Calculated properties

Zn2BiSbO6 (R3) | r2SCAN meta-GGA | avg. on-site spring constant k of Bi 178 N/m | avg. on-site spring constant k of Zn 166 N/m | avg. on-site spring constant k of Sb 552 N/m | avg. on-site spring constant k of O 190 N/m
AgPdO5P (P-1) | r2SCAN meta-GGA | avg. on-site spring constant k of Ag 88 N/m | avg. on-site spring constant k of Pd 461 N/m | avg. on-site spring constant k of P 830 N/m | avg. on-site spring constant k of O 283 N/m
CoMo2B2 (Immm) | r2SCAN meta-GGA | avg. on-site spring constant k of Mo 291 N/m | avg. on-site spring constant k of Co 230 N/m | avg. on-site spring constant k of B 198 N/m
CuC4ONH7Cl (C2/m) | r2SCAN+rVV10 | avg. on-site spring constant k of N 663 N/m | avg. on-site spring constant k of H 228 N/m | avg. on-site spring constant k of Cu 156 N/m | avg. on-site spring constant k of C 797 N/m | avg. on-site spring constant k of O 589 N/m | avg. on-site spring constant k of Cl 65 N/m
CoLi8O6 (P63cm) | r2SCAN+U | avg. on-site spring constant k of Li 86 N/m | avg. on-site spring constant k of Co 477 N/m | avg. on-site spring constant k of O 181 N/m
AlSiS3 (P-31m) | r2SCAN+rVV10 | avg. on-site spring constant k of Al 123 N/m | avg. on-site spring constant k of Si 331 N/m | avg. on-site spring constant k of S 160 N/m
Rb2Ba6Sb5HO (I4/mcm) | r2SCAN+rVV10 | avg. on-site spring constant k of Rb 24 N/m | avg. on-site spring constant k of Ba 64 N/m | avg. on-site spring constant k of Sb 65 N/m | avg. on-site spring constant k of O 76 N/m | avg. on-site spring constant k of H 25 N/m
CuTi5Sb2 (I4/mcm) | r2SCAN meta-GGA | avg. on-site spring constant k of Ti 123 N/m | avg. on-site spring constant k of Cu 105 N/m | avg. on-site spring constant k of Sb 175 N/m
Hf2BaO5 (C2/m) | r2SCAN meta-GGA | avg. on-site spring constant k of Ba 91 N/m | avg. on-site spring constant k of Hf 411 N/m | avg. on-site spring constant k of O 196 N/m
La2LiSbO6 (P21/c) | r2SCAN meta-GGA | avg. on-site spring constant k of Li 41 N/m | avg. on-site spring constant k of La 184 N/m | avg. on-site spring constant k of Sb 626 N/m | avg. on-site spring constant k of O 177 N/m
VMn2S4 (P-1) | r2SCAN meta-GGA | avg. on-site spring constant k of Mn 131 N/m | avg. on-site spring constant k of V 127 N/m | avg. on-site spring constant k of S 129 N/m
Ba6Sc2W3O18 (R-3m) | r2SCAN meta-GGA | avg. on-site spring constant k of Ba 108 N/m | avg. on-site spring constant k of Sc 239 N/m | avg. on-site spring constant k of W 649 N/m | avg. on-site spring constant k of O 194 N/m